Simulation summary

Task: estimate the r²SCAN+D3(BJ) result for MgAg2Cu in No. 139.
Answer: formation energy -0.05 eV/atom

Q: What does PET-MAD-S 1.6 (machine-learned potential) give for Sr substituting for K (site 2 of 2) in K2LaYO4 in P2/m (1 in 8)?
A: The substitution energy E_sub is -1.09 eV.

Q: What does MACE-MPA-0 (machine-learned potential) give for Ta7Ni6 in No. 166 (remark: without LO-TO splitting)?
A: The highest-frequency Γ mode without LO–TO splitting is 297 cm-1.

Task: estimate the vdW-DF3-opt2 result for Ba2La4As3N2(101) surface in No. 139 (t_film = 9.5 Å).
Answer: electron work function 2.50 eV

Q: What does HSE12s+SOC give for a (11-20) film of CaLa2P (about 8 Å thick (on the ordered crystal's own axes), with Ba for the outermost Ca)?
A: The electron work function is 2.58 eV.

Q: What does r2SCAN meta-GGA give for tetragonal BaNi2P4?
A: The volume per atom is 17.5 Å³/atom.

Task: estimate the r2SCAN meta-GGA result for SrMgIrO6 in P312.
Answer: density of states N(E) averaged over approximately E_F ± 0.2 eV 0.601 states/eV per atom

Q: What does r²SCAN+rVV10 give for C on the N site (CN) in NbO-type molybdenum mononitride (1 out of 12)?
A: The substitution energy E_sub is 2.46 eV.